HSE06 hybrid DFT predicts that the (10-11) surface of trigonal Te (space group P3221) (8.4 Å film) (remark: doubtful: the step to a band edge, which was taken from another method's bands, may not hold here) has a computed E_g of 0.0 eV. In the lab, bulk Te (P3121) shows a band gap of 0.32 eV (298 K). r²SCAN+D3(BJ)-ATM gives a Zn_Ga center in GaAlNP (space group Pmm2) (on 1 of 8 sublattice sites) a density of states within about 0.4 eV of the Fermi energy of 0.114 states/eV per atom.